Computed values

Compound & Symmetry & System & Functional & Result \\
\hline
Hf3TiN4 & Cmmm & -2% biaxial strain in the (100) plane & r²SCAN & near-Fermi-level density of states (DOS, window half-width ≈ 0.2 eV) 0.337 states/eV per atom; total energy per atom referenced to zero strain 16.69 meV per atom; average in-plane normal stress (+ tensile, − compressive) -12.12 GPa \\
trigonal FePtNi$_4$ & P3m1 & under biaxial strain of +1% in the (0001) plane, other dimensions fixed & GGA-PBEsol & near-Fermi-level density of states (DOS, window half-width ≈ 0.2 eV) 1.447 states/eV per atom; spin polarization near the Fermi level -74.09 %; highest spin magnetic moment among all atomic sites 2.555 Bohr magnetons; total energy per atom referenced to zero strain 3.863 meV per atom; average in-plane normal stress (+ tensile, − compressive) 5.101 GPa \\